Calculated properties

orthorhombic HfGeTe<sub>4</sub> in Cmc2<sub>1</sub>, orthorhombic | rev-vdW-DF2 | energy of formation: -0.45 eV/atom
Mo5Si3 in P63/mcm | r2SCAN, for the best-conducting or the mean polarisation (remark: above a zero of ε1 at 1.60 eV that is too damped to count) | energy of the lowest plasmon for the best-conducting or the mean polarisation: 23.40 eV
tetragonal Na<sub>2</sub>Li<sub>2</sub>PdH<sub>4</sub> in I4/mmm, tetragonal | DFT-r2SCAN | volume: 11.6 Å³/atom
orthorhombic RbBiMo<sub>2</sub>O<sub>8</sub> in Pccm, orthorhombic | r2SCAN+rVV10 | change of the mean refractive index with pressure: 20.99 10⁻³ per GPa | largest stress-optic coefficient: 16.28 per TPa | largest acousto-optic figure of merit for longitudinal sound: 30.1 10⁻¹⁵ s³/kg | largest Brillouin figure n⁷p²/ρv: 587.3 10⁻⁹ m² s/kg
orthorhombic KSnBr<sub>2</sub>F in Imm2, orthorhombic | DFT-HSE06 | theoretical least direct gap: 3.99 eV
Al1 Cl6 Cs2 Na1 in Fm-3m | DFT-PBEsol | density: 3.30 g/cm³
rhombohedral Sc<sub>2</sub>(CN<sub>2</sub>)<sub>3</sub> in R-3c, rhombohedral | DFT-r2SCAN | density: 2.35 g/cm³ | energy above competing phases: -66 meV/atom | cohesive energy: 6.29 eV/atom
tetragonal PdPtCd<sub>2</sub> in P4/mmm, tetragonal | DFT-PBEsol | resistivity at 300 K of a square wire 8 nm wide: 12.3 μΩ cm